Calculated properties

In the lab, CdS (greenockite, P63mc) shows a band gap of 2.4 eV. Calculations on hexagonal cadmium sulfide (CdS) (space group P63/mmc) with r2SCAN+rVV10 yield a calculated bandgap energy of 0.47 eV.
Calculations on SnGeO4 (space group Pbcn) (gap: HSE06, wavelength: 589, thickness: 500) with r2SCAN with independent particles and HSE06's gap, where absorption reaches 1 per μm (remark: by direct transitions alone, 0.16 eV above the indirect gap) yield a threshold energy hν for an absorption coefficient of 1 per micron of 3.68 eV.
With r²SCAN, we obtain for Mg26ZnS27 (space group F-43m) a B0 of 60 GPa.
With DD-r2SCANH with spin-orbit coupling, we obtain for tetragonal Al5Zn6Mg4Li4NaTe20 (space group I-4) a calculated bandgap energy of 2.98 eV.